DFT results

According to r2SCAN, GaCoGe in No. 129 has an a of 3.958 angstrom, a unit-cell edge length c of 5.435 angstrom, a crystal density of 7.850 g/cm^3, an average distance from each atom to its closest neighbor of 2.457 angstrom and an average distance from Co to its 12 nearest neighbors of 2.578 angstrom.